DFT results

r²SCAN on r²SCAN+rVV10 geometries gives HfS2 (P-3m1) with 11.1% Ta substitution for Hf (1.7×10²¹ cm⁻³) (bulk layered material, ordered neutral dopants, lattice constants fixed at pristine r2SCAN+rVV10 values, SOC neglected) (remark: not checked against measurements) an EF − EC (rigid-band approximation, undoped host at the same electron concentration) of 0.186 eV and a DOS at the Fermi level in the rigid-band approximation (undoped host, same electron density) of 1.6e+22 per eV per cm³.
LAK on r²SCAN geometries predicts that I-doped CdTe (F-43m, 4.5×10²⁰ cm⁻³, 3.12% of Te sites substituted) (neutral dopants in a periodic supercell, lattice constants fixed at the undoped r2SCAN+rVV10 values, without SOC) (remark: not checked against measurements; the sampled k-points may miss some valleys) has a Fermi energy EF above the conduction-band minimum (CBM) of 0.953 eV.
r2SCAN meta-GGA gives Zn2SnO4 (P4122) with Sb on 25% of the Sn sites (3.1×10²¹ cm⁻³) (periodic array of neutral dopants, at the undoped r2SCAN lattice, no spin-orbit coupling) (remark: not checked against measurements) an EF − EC (undoped host with the same number of electrons in jellium) of 1.935 eV.
r²SCAN on r²SCAN+rVV10 geometries gives HfS2 (P-3m1) with Cl on 5.56% of the S sites (1.7×10²¹ cm⁻³) (bulk layered crystal, periodic array of neutral dopants, at the undoped r2SCAN+rVV10 lattice, no spin-orbit coupling) (remark: not checked against measurements) an EF − EC (rigid-band approximation, undoped host at the same electron concentration) of 0.186 eV and a DOS at the Fermi level in the rigid-band approximation (undoped host, same electron density) of 1.6e+22 per eV per cm³.